First-principles data

[HSE06] monoclinic HfO2 in P21/c, interstitial Mo, charge -1, spin 1/2, about C1 symmetry, nucleus: O with 4 Hf at 2.12 to 2.33 Å and 1 Mo at 2.36 Å, 2.36 Å from the atom with the most spin: isotropic hyperfine interaction with the oxygen-17 nucleus = -15.1 MHz, ¹⁷O dipolar hyperfine coupling T (A∥ = a_iso + 2T) = 1.08 MHz, eQV_zz/h at the ¹⁷O nucleus = -1.54 MHz, EFG asymmetry parameter η = 0.83, net unpaired spin inside the atomic Voronoi polyhedron = 0.029 electrons, site-projected net spin of s character (PAW sphere) = 0.002 electrons
[PBEsol] a single Ru adatom on Cu(111) under 3% of biaxial compression (remark: not checked against measurements): Ea for hopping along the fast-diffusion direction = 0.039 eV
[r2SCAN] amorphous In-Ga-Zn-O (In:Ga:Zn = 5:1:6), Zn atom (neighbours O at 1.88, 1.93 and 1.95 Å; nearest metal In at 2.73 Å; 1.98 Å from the defect) at an O vacancy (charge +1; the missing O was bonded to 1 In and 3 Zn; nearest metals In at 1.6 Å, Zn at 2.0 Å, Zn at 2.2 Å, Zn at 2.6 Å and Zn at 3.0 Å) (remark: a learned potential made the glass; this form is never the stable one in HSE06): spin-up minus spin-down s-electron count in the atomic PAW sphere = 0.012 electrons, p component of the local spin magnetization in the PAW sphere = 0.028 electrons, d contribution to the atomic spin moment inside the PAW sphere = 0.022 electrons
[HISS] interstitial O in amorphous In-Ga oxide (In:Ga = 1:1), at a site where it rests at charge 0 as a peroxide ion, with O bonded to In at 2.17 Å, In at 2.19 Å, and O bonded to Ga at 1.96 Å, Ga at 2.20 Å, In at 2.29 Å (remark: a learned potential made the glass; not checked against measurements, and a related check on crystals missed; one site in one model): (0/2-) transition level below the conduction band = 1.35 eV, (0/2-) transition level above the valence band = 2.44 eV
[optB88-vdW//rev-vdW-DF2] dissociation of adsorbed HF into adsorbed F and H on Mo(110) with 10.7 preadsorbed O atoms per nm², 1.12 nm² cell (remark: the same calculation in rev-vdW-DF2 missed its lab check on clean surfaces' barriers; the layer has a lower arrangement that the search missed): transition-state energy relative to the adsorbed reactant = 0.80 eV, apparent activation barrier, referenced to the gas-phase reactant = 0.36 eV, ΔEa,app (covered − clean), with gas-phase reference states = 0.57 eV
[r²SCAN ΔSCF on r²SCAN+rVV10 geometries] clean (0001)-oriented α-Al₂O₃ surface, surface O atom (bonded to 2 Al, and to Si of the adsorbate; 0.4 Å above the adsorbate-free surface's top heavy atom) beside reacted SiMe3F (split into C2H6FSi (on Al and O) and CH3 (on Al)), coverage 0.73 per nm² (remark: its lab check passed, but had no case like this; other products may be lower): O 1s core ionization energy (relative to the vacuum level of the surface with no adsorbate, calibrated using one experimental peak) = 536.88 eV, O 1s chemical shift referenced to the substrate's own O 1s line = 1.54 eV, O 1s initial-state shift vs. the substrate line = 1.47 eV, O 1s final-state shift vs. the substrate line = 0.07 eV
[optB88-vdW//rev-vdW-DF2] SiH₃F/PtSi(011), Si-terminated, axes b < a < c (remark: the same calculation in rev-vdW-DF2 missed its lab check on binding energies): harmonic free energy of adsorption at 10 Pa and 200 °C = 0.73 eV, harmonic free energy of adsorption at 10 Pa and 300 °C = 0.93 eV, harmonic free energy of adsorption at 10 Pa and 400 °C = 1.13 eV
[r²SCAN-D4//ωB97X-D3(BJ)] electron-induced dipolar dissociation of gaseous IrHCl₂ into H⁻ and IrCl₂⁺ (remark: not checked against measurements): thermochemical onset at 0 K = 11.87 eV
[r²SCAN ΔSCF on r²SCAN+rVV10 geometries] 0.25 ML O(hcp)/Ru(0001)-(2×2), B atom (in BH2; bonded to 2 H, and to O and 3 Ru of the surface) of reacted BH3 (split into BH2 (on O and Ru) and H (on Ru)), coverage 0.99 per nm² (remark: its lab check passed, but had no case like this; other products may be lower): B 1s XPS peak position on a Fermi-referenced binding-energy scale calibrated with one measured line = 189.66 eV
[r2SCAN] w-AlN, platinum interstitial (Ptᵢ) (remark: the spin is unsure; a lower state may be missing): unpaired-spin count for q = +4 = 0.0, unpaired-spin count for q = +3 = 1, unpaired-spin count for q = +1 = 1, unpaired-spin count for q = 0 = 0.0, unpaired-spin count for q = -2 = 0.0, Pt site-projected magnetic moment inside the PAW augmentation sphere, defect charge +3 = 0.48 Bohr magnetons
[optB88-vdW//rev-vdW-DF2] CH₃CH₂CH₃* on Co(0001) (remark: the same calculation in rev-vdW-DF2 missed its lab check): adsorption energy (negative values indicate binding) = -0.42 eV, formation energy referenced to gas-phase CH₄ and H₂ = 0.91 eV
[r²SCAN-D4//ωB97X-D3(BJ)] gas-phase negative ion formation via e⁻ + WSCl → WS⁻ + Cl (remark: not checked against measurements; includes a large, rough spin-orbit shift; a ground state's spin is unsure): thermochemical onset at 0 K = 3.45 eV
[r²SCAN+rVV10] glassy Al₂SiO₅, reaction Si-O + HF → Si-F + H-O of one molecule with one Si-O bond, at one 1.63 Å bond picked as typical, with the attacked Si bonded to 4 O, and the leaving O to 2 Si at an angle of 170° to the bond, before the molecule comes (remark: a learned potential made the glass): Bader effective charge of the Si being attacked = 3.26 e, atoms-in-molecules (AIM) net charge of the leaving oxygen = -1.66 e
[r²SCAN+rVV10] Pca2_1 ZrO₂ (011) slab in vacuum (8 cation layers), polar axis c, 1×2 cell, with 1 × (OH⁻ added on the positive face and H⁺ added on the negative face) per 76 Å² cell (remark: not checked against measurements): cation interlayer relaxation Δd_1,2 vs. bulk (counted from the P+ surface) = -27.8 %, cation interlayer relaxation Δd_2,3 vs. bulk (counted from the P+ surface) = 20.2 %, cation interlayer relaxation Δd_3,4 vs. bulk (counted from the P+ surface) = -8.9 %, cation interlayer relaxation Δd_4,5 vs. bulk (counted from the P+ surface) = 7.4 %, cation interlayer relaxation Δd_5,6 vs. bulk (counted from the P+ surface) = -3.7 %, cation interlayer relaxation Δd_6,7 vs. bulk (counted from the P+ surface) = 9.7 %
[r2SCAN] a-InGaZnO₄ cooled at a rate of 3 × 10¹² K/s, Ga atom (bonded to 4 O; 2.63 Å from the defect) at an O vacancy holding one H (charge +1; as H on metal; the missing O was bonded to 2 Ga and 2 Zn; nearest metals Zn at 1.6 Å, Zn at 2.2 Å, Ga at 2.3 Å, Ga at 2.6 Å and Ga at 3.5 Å) (remark: not checked against measurements; a learned potential made the glass; without the cell's charged background, about 0.2 eV higher per unit of positive charge; with the core hole its sign may differ): Ga 1s binding energy shift in the initial-state approximation, relative to the Ga mean in the pristine film = 0.11 eV, Ga 1s binding energy shift without final-state effects, relative to the same atom in the absence of the defect = 0.08 eV
[r²SCAN-D4//ωB97X-D3(BJ)] dissociative electron attachment to gas-phase AsOBr₃ yielding O⁻ and AsBr₃ (remark: not checked against measurements): thermochemical onset at 0 K = 1.64 eV